DFT results

AgAuRhY in Pmmm, orthorhombic, Ag-site Li (LiAg), 1 in every 8 substituted | DFT (r2SCAN) | a-axis lattice constant 3.991 Å | b 4.096 Å | c-axis lattice parameter 4.425 Å | mean dopant-site bond length (CN = 12) 2.932 Å | relative variation of the volume per atom -0.364 %
Ba2In2O5 (barium indate) in C2/m, monoclinic | DFT-PBEsol | formation energy per atom -2.11 eV/atom
Pt2RhSc in P4/mmm, tetragonal, neutral antisite Pt on the Sc sublattice (PtSc), vs. pure elements, 32 atoms/cell | PET-OMat-S (machine-learned potential) | formation energy E_f 3.77 eV
IrCoLaGe2 in I-4m2, tetragonal, neutral Ge self-interstitial (Ge_{i}), 25-atom simulation cell | DFT (r2SCAN) | electronic DOS in a window of about ±0.4 eV centered on the Fermi energy 0.505 states/eV per atom
In5GaTeSe5 in Cm, sheet, 1 layer | PET-MAD-S 1.6+D3(BJ) (machine-learned potential) | formation energy per atom -0.56 eV/atom
TiAl3-type InPd3 in I4/mmm, tetragonal, In-site Ir (IrIn), 1 in every 8 substituted | DFT-PBEsol | electronic DOS in a window of about ±0.4 eV centered on the Fermi energy 0.757 states/eV per atom
(100)-oriented Ag3Au2Mg2 surface in C2/m, monoclinic, slab thickness = 8.8 Å | DFT (r2SCAN) | electronic DOS in a window of about ±0.2 eV centered on the Fermi energy 0.298 states/eV per atom
HfK2TeO6 in Fm-3m, cubic, Hf-site Nb (NbHf), 1 in every 4 substituted | hybrid DFT (HSE06) (remark: doubtful: it includes the strain energy of another functional's geometry) | energy of substitution 3.95 eV